Crystal	Space group	Case	Method	Density of states within about 0.2 eV of the Fermi energy [states/eV per atom]
tetragonal CoLaP	I4_1md	-1.6% equibiaxial strain in (001)	PBEsol+SOC	0.984